{"formula": "CCH2CHC adsorbed on Ir(211) precovered with 3.7 O per nm²", "case": "1.09 nm² cell", "xc": "r²SCAN+rVV10//rev-vdW-DF2", "remark": "the same calculation in rev-vdW-DF2 missed its lab check on clean surfaces", "ΔE_form (ref. CH4(g) and H2(g)) [eV]": 4.19, "ΔE_ads relative to the clean surface (positive = weaker adsorption) [eV]": 0.68}
{"formula": "F on O's site in amorphous In-Ga-Zn oxide (In:Ga:Zn = 3:2:1)", "case": "at an O site originally bonded to Ga at 1.98 Å, Ga at 2.11 Å, In at 2.12 Å, In at 2.19 Å, Fermi level at the conduction band minimum, against ½F2 and ½O2", "xc": "HSE06", "remark": "a learned potential made the glass; not checked against measurements; one site in one model; in a larger cell the conduction band may take its electrons", "formation energy of the defect in the -1 charge state [eV]": 1.05}
{"formula": "substitutional F on the O site in amorphous In-Ga-O (In:Ga = 1:1)", "case": "O site originally coordinated by two Ga (1.88, 1.93 Å) and one In (2.17 Å), Fermi level at the CBM, referenced to ½F2 and ½O2", "xc": "HISS", "remark": "a learned potential made the glass; not checked against measurements; one site in one model; includes a lasting rearrangement of the glass", "formation energy of the defect in the +1 charge state [eV]": -0.87, "formation energy of the defect in the -1 charge state [eV]": 0.80}
{"formula": "adsorbed SiHI2 on the silicon-terminated (210) surface of TiSi (indexed with b < c < a)", "xc": "r²SCAN+rVV10//rev-vdW-DF2", "remark": "the same calculation in rev-vdW-DF2 missed its lab check; a bond is so stretched that an adsorbate may be little more than its pieces; some starts fell apart, so it may be short-lived", "formation energy relative to HI(g), SiH4(g) and H2(g) [eV]": -3.28}